First-principles data

GeMoSi [P3$_2$12, trigonal] was studied in r2SCAN, where its mass per unit volume equals 7.694 g/cm3, its average nearest-neighbor distance equals 2.601 Å, its unit cell dimension a equals 4.692 Å, its cell length c equals 6.678 Å, its average nearest-neighbor distance around Si (CN = 10) equals 2.666 Å and its average nearest-neighbor distance around Ge (CN = 10) equals 2.669 Å.

BaSr3Br4I4 [I4mm] was studied in r2SCAN, where its mass per unit volume equals 4.696 g/cm3, its average nearest-neighbor distance equals 3.252 Å, its unit cell dimension a equals 7.163 Å, its cell length c equals 16.92 Å, its average nearest-neighbor distance around Ba (CN = 9) equals 3.502 Å and its average nearest-neighbor distance around Sr (CN = 9) equals 3.461 Å.

Within r2SCAN, NbRu$_3$Ti$_2$ [P4/mmm, tetragonal] is found to have a mass per unit volume of 9.173 g/cm3, an average nearest-neighbor distance of 2.666 Å, a unit cell dimension a of 3.086 Å, a cell length c of 9.351 Å and an avg. NN distance at the Nb site (14 neighbors) of 2.894 Å.

Experimentally, MgTe (phase not stated) has a density of 3.86 g/cm³. magnesium telluride (MgTe) [Cm, monoclinic] was studied in r2SCAN, where its mass per unit volume equals 3.731 g/cm3, its average nearest-neighbor distance equals 2.799 Å and its average nearest-neighbor distance around Te (CN = 4) equals 2.800 Å.

BGa$_2$N$_5$Y$_2$ [Imm2, orthorhombic] was studied in HSE06, where its mass per unit volume equals 5.309 g/cm3, its average nearest-neighbor distance equals 1.957 Å, its unit cell dimension a equals 3.229 Å, its lattice constant b equals 3.251 Å, its cell length c equals 23.72 Å and its avg. NN distance at the Y site (4 neighbors) equals 2.191 Å.

BN$_6$Sc$_5$ [P2/m, monoclinic] was studied in r2SCAN, where its mass per unit volume equals 4.146 g/cm3, its average nearest-neighbor distance equals 2.100 Å, its unit cell dimension a equals 5.538 Å, its lattice constant b equals 3.023 Å, its cell length c equals 7.663 Å and its lattice parameter β (conventional cell) equals 93.55 °.

AgAuS$_4$Y$_2$ [Pm, monoclinic] was studied in r2SCAN, where its mass per unit volume equals 5.394 g/cm3, its average nearest-neighbor distance equals 2.530 Å, its unit cell dimension a equals 6.619 Å, its lattice constant b equals 4.050 Å, its cell length c equals 7.031 Å and its lattice parameter β (conventional cell) equals 93.85 °.

Within r2SCAN, PSr [P-6m2, hexagonal] is found to have a mass per unit volume of 3.416 g/cm3, an average nearest-neighbor distance of 2.744 Å, a unit cell dimension a of 4.762 Å, a cell length c of 5.871 Å and an avg. NN distance at the Sr site (6 neighbors) of 3.127 Å.

NbTi$_2$ [I4/mmm, tetragonal] was studied in r2SCAN, where its mass per unit volume equals 6.009 g/cm3, its average nearest-neighbor distance equals 2.816 Å, its unit cell dimension a equals 3.434 Å, its cell length c equals 8.841 Å and its avg. NN distance at the Ti site (8 neighbors) equals 2.849 Å.

Rh$_3$Zn [P6$_3$/mmc, hexagonal] was studied in r2SCAN, where its mass per unit volume equals 11.38 g/cm3, its average nearest-neighbor distance equals 2.667 Å, its unit cell dimension a equals 5.361 Å, its cell length c equals 4.388 Å and its avg. NN distance at the Rh site (12 neighbors) equals 2.684 Å.

LiCuInAlSe4 [I-4] was studied in HSE06, where its mass per unit volume equals 4.585 g/cm3, its average nearest-neighbor distance equals 2.451 Å, its unit cell dimension a equals 5.774 Å, its cell length c equals 11.47 Å, its average nearest-neighbor distance around Cu (CN = 4) equals 2.475 Å and its average nearest-neighbor distance around Li (CN = 4) equals 2.512 Å.

AsLa$_2$Te [P4/mmm, tetragonal] was studied in r2SCAN, where its mass per unit volume equals 6.239 g/cm3, its average nearest-neighbor distance equals 3.171 Å, its unit cell dimension a equals 4.490 Å, its cell length c equals 6.342 Å and its avg. NN distance at the Te site (6 neighbors) equals 3.173 Å.

Within r2SCAN, YCu2Al [R-3m] is found to have a mass per unit volume of 5.777 g/cm3, an average nearest-neighbor distance of 2.584 Å, a unit cell dimension a of 4.261 Å and an avg. NN distance at the Cu site (10 neighbors) of 2.735 Å.

Within r2SCAN, Al4NPSbAs [I-4] is found to have a mass per unit volume of 3.720 g/cm3, an average nearest-neighbor distance of 2.153 Å, a unit cell dimension a of 5.453 Å, a cell length c of 10.50 Å and a d$_{avg}$ (Al site to first-shell neighbours) of 1.951 Å.

Ca2PdPtN2 [Pmmm] was studied in r2SCAN, where its mass per unit volume equals 6.772 g/cm3, its average nearest-neighbor distance equals 2.112 Å, its unit cell dimension a equals 3.750 Å, its lattice constant b equals 3.854 Å, its cell length c equals 6.951 Å and its avg. NN distance at the Pd site (2 neighbors) equals 1.927 Å.

CdHgTe2 [Pmm2] was studied in r2SCAN, where its mass per unit volume equals 6.669 g/cm3, its average nearest-neighbor distance equals 2.841 Å, its unit cell dimension a equals 4.646 Å, its lattice constant b equals 4.646 Å, its cell length c equals 19.66 Å and its avg. NN distance at the Hg site (4 neighbors) equals 2.846 Å.

Mn2IrIn [F-43m] was studied in r2SCAN (remark: not the ground state), where its mass per unit volume equals 10.88 g/cm3, its average nearest-neighbor distance equals 2.744 Å, its unit cell dimension a equals 6.338 Å and its avg. NN distance at the Ir site (8 neighbors) equals 2.744 Å.

Cs$_2$GeS$_3$ [C2/m, monoclinic] was studied in r2SCAN, where its mass per unit volume equals 3.461 g/cm3, its average nearest-neighbor distance equals 2.635 Å, its unit cell dimension a equals 13.95 Å, its lattice constant b equals 7.254 Å, its cell length c equals 10.09 Å and its lattice parameter β (conventional cell) equals 125.2 °.

Within r2SCAN, Al$_3$AsInN$_3$ [R3m, rhombohedral] is found to have a mass per unit volume of 4.541 g/cm3, an average nearest-neighbor distance of 1.999 Å, a unit cell dimension a of 3.384 Å, a cell length c of 34.58 Å and an avg. NN distance at the N site (4 neighbors) of 2.040 Å.

Ni2Ir [P-6m2] was studied in PBEsol, where its mass per unit volume equals 14.36 g/cm3, its average nearest-neighbor distance equals 2.496 Å, its unit cell dimension a equals 2.618 Å, its cell length c equals 12.06 Å and its avg. NN distance at the Ni site (12 neighbors) equals 2.558 Å.

Pb2ZnSeTe2 [I-4m2] was studied in r2SCAN, where its mass per unit volume equals 5.940 g/cm3, its average nearest-neighbor distance equals 2.819 Å, its unit cell dimension a equals 4.581 Å, its cell length c equals 21.68 Å and its avg. NN distance at the Pb site (4 neighbors) equals 3.044 Å.

Within r2SCAN, AlCd$_2$N$_4$P [Pmn2$_1$, orthorhombic] is found to have a mass per unit volume of 5.835 g/cm3, an average nearest-neighbor distance of 1.828 Å, a unit cell dimension a of 6.124 Å, a lattice constant b of 5.931 Å, a cell length c of 5.309 Å and an avg. NN distance at the Al site (4 neighbors) of 1.900 Å.

Within r2SCAN, TiPdP [P-62m] is found to have a mass per unit volume of 7.136 g/cm3, an average nearest-neighbor distance of 2.431 Å, a unit cell dimension a of 6.327 Å, a cell length c of 3.730 Å and an avg. NN distance at the Ti site (11 neighbors) of 2.777 Å.

La4AsPBr4 [C2/m] was studied in r2SCAN+D3(BJ), where its mass per unit volume equals 5.097 g/cm3, its average nearest-neighbor distance equals 3.013 Å, its unit cell dimension a equals 21.43 Å, its lattice constant b equals 4.286 Å, its cell length c equals 7.419 Å and its lattice parameter β (conventional cell) equals 110.3 °.

Ba$_2$CdIn$_2$O$_6$ [C2/m, monoclinic] was studied in r2SCAN, where its mass per unit volume equals 6.098 g/cm3, its average nearest-neighbor distance equals 2.121 Å, its unit cell dimension a equals 10.59 Å, its lattice constant b equals 6.332 Å, its cell length c equals 6.367 Å and its lattice parameter β (conventional cell) equals 114.7 °.

Within rev-vdW-DF2, Se$_2$SnZn [R3m, rhombohedral] is found to have a mass per unit volume of 5.162 g/cm3, an average nearest-neighbor distance of 2.561 Å, a unit cell dimension a of 3.988 Å and an avg. NN distance at the Se site (3 neighbors) of 2.561 Å.

Within r2SCAN, L12 AgPt$_3$ [Pm-3m, cubic] (uniaxial strain ∥ [001]: -0.8%) is found to have a mass per unit volume of 18.44 g/cm3, an average nearest-neighbor distance of 2.800 Å, a smallest first-neighbour distance of silver of 2.800 Å, a largest Ag–ligand distance in the first coordination shell of 2.816 Å and an average transverse strain of 0.337 %.

IrNaSe$_2$ [P-3m1, trigonal] was studied in r2SCAN, where its mass per unit volume equals 7.549 g/cm3, its average nearest-neighbor distance equals 2.642 Å, its unit cell dimension a equals 3.820 Å, its cell length c equals 6.495 Å and its avg. NN distance at the Na site (8 neighbors) equals 3.053 Å.

Within r2SCAN, ordered Mg$_{0.5}$Zn$_{0.5}$Se [P-4m2, tetragonal] (2/2 superlattice) is found to have a mass per unit volume of 4.213 g/cm3, an average nearest-neighbor distance of 2.502 Å, a unit cell dimension a of 4.093 Å, a cell length c of 11.65 Å, an average nearest-neighbor distance around Zn (CN = 4) of 2.470 Å and an average nearest-neighbor distance around Mg (CN = 4) of 2.555 Å.

Within HSE06, strontium aluminum niobate (Sr$_2$AlNbO$_6$) [P4/mmm, tetragonal] is found to have a mass per unit volume of 5.428 g/cm3, an average nearest-neighbor distance of 2.080 Å, a unit cell dimension a of 3.919 Å, a cell length c of 7.791 Å and an avg. NN distance at the Sr site (11 neighbors) of 2.758 Å.

When GeTi (orthorhombic, Pmm2) is measured, the density is 5.86 g/cm³. GeTi [P2$_1$3, cubic] was studied in PBEsol, where its mass per unit volume equals 6.292 g/cm3, its average nearest-neighbor distance equals 2.609 Å, its unit cell dimension a equals 5.029 Å and its avg. NN distance at the Ti site (13 neighbors) equals 2.878 Å.

SSe$_3$SnZn$_3$ [P3m1, trigonal] was studied in HSE06, where its mass per unit volume equals 4.803 g/cm3, its average nearest-neighbor distance equals 2.480 Å, its unit cell dimension a equals 3.997 Å, its cell length c equals 14.59 Å and its avg. NN distance at the Sn site (4 neighbors) equals 2.918 Å.